r²SCAN run on 4H-SiC [#186], H–Cl defect pair (H_i–Cl_C), at a hexagonal (h) C lattice site, total spin moment 0 μB in the 0 charge state and 1 μB in the -1 charge state (remark: a lower electronic state was found; depends on the cell's size; such energies were too low in their lab check) finished: Franck-Condon photoionization energy for electron release from charge -1 = 0.62 eV, vertical emission energy for radiative hole capture at charge state -1 = 1.99 eV
HSE run on quartz (SiO2) [#154], P–P defect pair (P_Si–P_Si), total magnetic moment 1 μB for q = -1 and 0 μB for q = -2, metastable configuration at q = -2 (remark: one charge is never the lowest (negative U); it has rearranged away from the named sites; such energies were too low in their lab check) finished: Franck-Condon photoionization energy for electron release from charge -2 = 3.61 eV, vertical emission energy for radiative hole capture at charge state -2 = 4.22 eV
HISS run on HfZrO4 [#7], S on the O site (S_O), O site, CN = 2 Hf + 1 Zr, ⟨d⟩ = 2.11 Å, M = 0 μB (q = +2) and 1 μB (q = +1), metastable geometry for q = +1 (remark: a lower electronic state was found; one charge is never the lowest (negative U); the host also self-traps holes; such values missed their lab check) finished: vertical hole photoionization energy of the defect in charge state +2 = 6.05 eV
r²SCAN run on BN [#216], C on the B site (C_B), spin state with total moment 0 μB for defect charge +1 and 1 μB for defect charge 0 (remark: one charge is never the lowest (negative U); such energies were too low in their lab check) finished: Franck-Condon photoionization energy for electron release from charge 0 = 2.38 eV, vertical emission energy for radiative hole capture at charge state 0 = 2.61 eV
r²SCAN run on β-Ga2O3 [C2/m], K on Ga's site, on the Ga site with 6 O neighbours at a mean 2.00 Å, net spin 1 μB at charge +1 and 0 μB at charge 0 (remark: the same atoms are lower as another defect; the host also self-traps holes; such energies were too low in their lab check) finished: vertical hole photoionization energy of the defect in charge state +1 = 1.47 eV
HISS run on bixbyite In2O3 [Ia-3], Ag on In's site, on the In site with 6 O neighbours at a mean 2.18 Å, net spin 0 μB at charge +2 and 1 μB at charge +1 (remark: a lower electronic state was found; the host also self-traps holes; such values missed their lab check) finished: vertical hole photoionization energy of the defect in charge state +2 = 1.84 eV
HSE run on HfO2 [#29], W on the Hf site (W_Hf), spin state with total moment 3 μB for defect charge -1 and 2 μB for defect charge -2 (remark: one charge is never the lowest (negative U); such energies were too low in their lab check) finished: Franck-Condon photoionization energy for electron release from charge -2 = 2.34 eV, vertical emission energy for radiative hole capture at charge state -2 = 3.75 eV